Calculated properties

r2SCAN with HSE06 band edges gives a Hf atom occupying an Al lattice site in yttrium aluminum garnet (Y$_3$Al$_5$O$_{12}$) (site 16a at 0 0 0, in the growth that favours it most) a defect formation energy ΔH$_D$,q (q = +1, E$_F$ = E$_V$) of -4.23 eV.
r2SCAN with HSE06 band edges gives a Cl atom occupying an O lattice site in lutetium orthoniobate (P2/c) (site 4g at 0.25 0.07 0.59, in the growth that favours it most) (remark: further charges may be stable) a defect formation energy ΔH$_D$,q (q = +1, E$_F$ = E$_V$) of -1.49 eV.
r2SCAN with HSE06 band edges predicts that a Gd atom occupying a Mg lattice site in ilmenite-type magnesium metastannate (in the growth that favours it most) (remark: further charges may be stable) has a defect formation energy ΔH$_D$,q (q = +1, E$_F$ = E$_V$) of -2.16 eV and a defect formation energy ΔH$_D$,q (q = 0, E$_F$ = E$_V$) of 2.31 eV.
r2SCAN with HSE06 band edges predicts that Sb on Ge's site in CaGeO3 (P-1) (site 2i at 0.15 0.91 0.22, in the growth that favours it most) (remark: further charges may be stable) has a defect formation energy ΔH$_D$,q (q = +1, E$_F$ = E$_V$) of -1.40 eV, a defect formation energy ΔH$_D$,q (q = 0, E$_F$ = E$_V$) of 2.21 eV and a defect formation energy ΔH$_D$,q (q = -1, E$_F$ = E$_V$) of 5.81 eV.
r2SCAN with HSE06 band edges gives interstitial Si in Ca$_5$Si$_2$O$_8$(CO$_3$) (P2$_1$/c) (in the growth that favours it most) (remark: further charges may be stable) a defect formation energy ΔH$_D$,q (q = +3, E$_F$ = E$_V$) of -1.39 eV and a defect formation energy ΔH$_D$,q (q = +2, E$_F$ = E$_V$) of 0.11 eV.
r2SCAN with HSE06 band edges predicts that interstitial Mg in Li$_2$MgBr$_4$ (Cmmm) (in the growth that favours it most) has a defect formation energy ΔH$_D$,q (q = 0, E$_F$ = E$_V$) of 3.60 eV.
r2SCAN+rVV10 with HSE06 band edges gives Se on Ge's site in Ge8Te7Se (R3m) (site 3a at 0 0 0.5, in the growth that favours it most) a defect formation energy ΔH$_D$,q (q = 0, E$_F$ = E$_V$) of 1.42 eV and a defect formation energy ΔH$_D$,q (q = -2, E$_F$ = E$_V$) of 1.66 eV.
r2SCAN with HSE06 band edges predicts that interstitial Li in LiCuO (I4/mmm) (in the growth that favours it most) (remark: further charges may be stable) has a defect formation energy ΔH$_D$,q (q = +1, E$_F$ = E$_V$) of 0.38 eV and a defect formation energy ΔH$_D$,q (q = 0, E$_F$ = E$_V$) of 1.54 eV.